Simulation summary

Formula, System, Theory, Remark, Result
B adatom overlayer on Ni(111), 0.85 nm² cell, optB88-vdW//rev-vdW-DF2, "not checked against measurements; the surface itself rearranges; lies above a mixture of thinner and denser layers in rev-vdW-DF2; may be far too high, as forms that rebuild the surface were set aside", "E_form per adsorbate (mean, 9.4 nm⁻², reference states BH₃(g), H₂(g)) -1.15 eV"
adlayer of atomic Si on Si-terminated C49-TiSi2(021) (axes a < c < b), 1.36 nm² cell, optB88-vdW//rev-vdW-DF2, not checked against measurements; lies above a mixture of thinner and denser layers in rev-vdW-DF2, "E_form per adsorbate (mean, 5.9 nm⁻², reference states SiH₄(g), H₂(g)) -0.18 eV; E_form per adsorbate (mean, 7.4 nm⁻², reference states SiH₄(g), H₂(g)) -0.14 eV; E_form per adsorbate (mean, 9.6 nm⁻², reference states SiH₄(g), H₂(g)) -0.10 eV; E_form per adsorbate (mean, 11.1 nm⁻², reference states SiH₄(g), H₂(g)) -0.08 eV"
layer of P adatoms on NiSi(010) with Ni/Si termination (lattice constants b < a < c), 1.16 nm² cell, rev-vdW-DF2, not checked against measurements; at best metastable in rev-vdW-DF2, "E_form per adsorbate (mean, 15.6 nm⁻², reference states PH₃(g), H₂(g)) -0.56 eV"
an adlayer of atomic P on Mo/Si-terminated tetragonal MoSi2(110), 1.25 nm² cell, rev-vdW-DF2, not checked against measurements, "E_form per adsorbate (mean, 0.8 nm⁻², reference states PH₃(g), H₂(g)) -1.73 eV; E_form per adsorbate (mean, 2.4 nm⁻², reference states PH₃(g), H₂(g)) -1.59 eV; E_form per adsorbate (mean, 5.6 nm⁻², reference states PH₃(g), H₂(g)) -1.30 eV; E_form per adsorbate (mean, 8.0 nm⁻², reference states PH₃(g), H₂(g)) -1.04 eV; E_form per adsorbate (mean, 11.2 nm⁻², reference states PH₃(g), H₂(g)) -0.85 eV; E_form per adsorbate (mean, 13.6 nm⁻², reference states PH₃(g), H₂(g)) -0.68 eV"
CH₃CH(CH₂)CH₃/RuAl(100) adlayer system with Al termination, 1.07 nm² cell, optB88-vdW//rev-vdW-DF2, "not checked against measurements; at best metastable in rev-vdW-DF2; a forced packing, past saturation", "E_form per adsorbate (mean, 7.4 nm⁻², reference states CH₄(g), H₂(g)) 3.78 eV"
an adlayer of NH on Si-terminated IrSi(011) (axes b < a < c), 1.57 nm² cell, rev-vdW-DF2, not checked against measurements; the surface itself rearranges; at best metastable in rev-vdW-DF2; the thin slab's top layer has slid, "E_form per adsorbate (mean, 17.8 nm⁻², reference states NH₃(g), H₂(g)) 0.78 eV"
an adlayer of dmap on Si-terminated NiSi2(111), "1.15 nm² cell, dmap: 1-dimethylamino-2-propoxide", rev-vdW-DF2, "not checked against measurements; the surface itself rearranges; a forced packing, past saturation", "E_form per adsorbate (average), coverage 6.1 nm⁻², gas-phase references CH₄, H₂O, NH₃ and H₂ 4.94 eV"
an adlayer of atomic Al on Ru(10-11), 0.93 nm² cell, r2SCAN+rVV10//rev-vdW-DF2, not checked against measurements, "E_f per adsorbate at 1.1 nm⁻² (average, referenced to bulk Al) -1.55 eV; E_f per adsorbate at 4.3 nm⁻² (average, referenced to bulk Al) -1.58 eV; E_f per adsorbate at 7.6 nm⁻² (average, referenced to bulk Al) -1.57 eV; E_f per adsorbate at 9.7 nm⁻² (average, referenced to bulk Al) -1.45 eV; E_f per adsorbate at 11.9 nm⁻² (average, referenced to bulk Al) -1.39 eV; E_f per adsorbate at 15.1 nm⁻² (average, referenced to bulk Al) -1.31 eV"
B adatom overlayer on Co(0001), 0.85 nm² cell, optB88-vdW//rev-vdW-DF2, not checked against measurements; lies above a mixture of thinner and denser layers in rev-vdW-DF2, "E_form per adsorbate (mean, 4.7 nm⁻², reference states BH₃(g), H₂(g)) -0.77 eV; E_form per adsorbate (mean, 7.1 nm⁻², reference states BH₃(g), H₂(g)) -0.91 eV"
an adlayer of atomic N on Al-terminated Al3Ti(110), 1.4 nm² cell, rev-vdW-DF2, not checked against measurements, "adlayer formation energy per adsorbate at 0.7/nm², with gas-phase N₂ as the reference state -1.36 eV"
"(110) facet of CoSi₂, Co/Si-terminated, with adsorbed SiF", 1.21 nm² cell, optB88-vdW//rev-vdW-DF2, not checked against measurements; at best metastable in rev-vdW-DF2, "ΔE_f per adsorbate at θ = 12.4 nm⁻² (ref. HF(g), SiH₄(g), H₂(g)) -1.44 eV"
acac overlayer on the (211) face of rhodium, "1.78 nm² cell, acac: acetylacetonate", r2SCAN+rVV10//rev-vdW-DF2, "not checked against measurements; a forced packing, past saturation; the slab's lower magnetic state isn't used", "ΔE_f per adsorbate at θ = 4.5 nm⁻² (ref. CH₄(g), H₂O(g), H₂(g)) 5.36 eV"